Simulation summary

[r2SCAN+rVV10] Ir(111), with a quarter layer of O in fcc hollows (2×2), surface Ir atom (bonded to 9 Ir, and to Br of the adsorbate; 1.2 Å below the adsorbate-free surface's top heavy atom; one of 2 alike) beside reacted Br2 (split into 2 × Br (on Ir)), coverage 0.98 per nm² (remark: other products may be lower): shortest bond length Ir-Ir = 2.71 Å, longest bond length Ir-Ir = 2.74 Å, bond length Ir-Br (to the adsorbate) = 2.43 Å